1. amorphous Si<sub>0.8</sub>Ga<sub>0.2</sub>O<sub>1.9</sub>/InAs heterojunction: DFT-r2SCAN (remark: a learned potential made the glass; this method failed its lab check) insulator density 2.540 g/cm³, insulator's optical permittivity 2.227
2. amorphous ZrO<sub>2</sub>/SiGe<sub>3</sub> heterojunction: DFT-r2SCAN (remark: a learned potential made the glass; this method failed its lab check) insulator density 5.262 g/cm³, insulator's optical permittivity 4.525
3. amorphous Si<sub>0.6</sub>B<sub>0.4</sub>O<sub>0.72</sub>N<sub>0.72</sub>/Ge heterojunction: DFT-r2SCAN (remark: a learned potential made the glass; this method failed its lab check) insulator density 2.276 g/cm³, insulator's optical permittivity 2.760
4. amorphous Mg<sub>0.7</sub>Y<sub>0.3</sub>O<sub>1.15</sub>/Si heterojunction: DFT-r2SCAN (remark: a learned potential made the glass; this method failed its lab check) insulator density 3.701 g/cm³, insulator's optical permittivity 3.216